AgLuTe2 (P-3m1), Se atom occupying a Te lattice site (SeTe), 1 in every 18 substituted by r2SCAN => calculated largest gap near E_F 0.955 eV, calculated electronic gap between occupied and empty levels 0.955 eV
CuNi3O4 (Fmmm) by MACE-MPA-0 (machine-learned potential) => cell volume per atom 11.0 Å^3/atom
NbSeTi (P4/nmm), Te atom occupying a Se lattice site (TeSe), 1 in every 8 substituted by vdW-DF3-opt2 => density of electronic states g(E) within roughly 0.4 eV on either side of the Fermi level 0.668 states/eV per atom
wurtzite-stannite Cu2Se4SiZn, Ca atom occupying a Cu lattice site (CaCu), 1 in every 8 substituted by HSE06 => calculated largest gap near E_F 1.427 eV, calculated electronic gap between occupied and empty levels 0.000 eV; vs observed: undoped Cu2Se4SiZn (wurtz-stannite, Pmn21): band gap = 2.2 eV (300 K, indirect)
NbPd3Zr4 (P4/mmm), (110) slab, 7.2-Å-thick slab by HSE06 => work function φ 3.93 eV
HfIrCu4 (F-43m), Sc substituting for Hf, 1 in 4 by r²SCAN+SOC => substitution energy 0.29 eV
Ba3Ge4 (Immm), (100) slab, 6.4-Å-thick slab by HSE06 => density of electronic states g(E) within roughly 0.2 eV on either side of the Fermi level 0.449 states/eV per atom
rhombohedral perovskite CuLaO3, Mg atom occupying a La lattice site (MgLa), doped with 25% magnesium by SCAN+rVV10 => density of electronic states g(E) within roughly 0.4 eV on either side of the Fermi level 0.265 states/eV per atom
trirutile O6Ta2Zn, Mo atom occupying a Zn lattice site (MoZn), 1 in every 4 substituted by HSE06 (remark: doubtful: two programs disagree under PBEsol) => maximum local spin moment 1.402 μB
MgPbSSe (P-6m2), (11-20) slab, 9.9-Å-thick slab by r2SCAN => ionization potential 5.33 eV
Ir2P2Y (P4/nmm), (100) slab, 6.1-Å-thick slab by PBEsol => surface energy per unit area 1.55 J m-2
Sc2ZrIr9 (P4/mmm), neutral N interstitial, 24-atom cell by r²SCAN+SOC => density of electronic states g(E) within roughly 0.4 eV on either side of the Fermi level 0.678 states/eV per atom